Simulation summary

transition-state theory on HSE06-D3(BJ)//r2SCAN+rVV10 run on methylated a-SiO₂ slab modeling SiOCH, bearing 2.8 Si-CH₃ groups and 1.4 OH groups per nm², reaction O-H* + SiMe2(C2H4CF3)(NMe2) → O-SiMe2(C2H4CF3)* + HNMe2 (SiMe2(C2H4CF3)(NMe2) = (dimethylamino)dimethyl(3,3,3-trifluoropropyl)silane), supercell area 1.45 nm², p_gas = 10 Pa (remark: r2SCAN+rVV10 missed its lab check on sticking probabilities; one patch of a glass that a learned potential made; the slab may have a lower form) finished: Arrhenius parameter E_a for the rate constant from the adsorbed state at 250 °C = 0.61 eV, decadic logarithm of the rate coefficient in s⁻¹ for reaction out of the adsorbed state at 250 °C = 5.4, log10 of the rate constant of the reverse reaction in s⁻¹ at 250 °C = -2.2, lg of the reactive collision probability at the surface at 250 °C = -5.1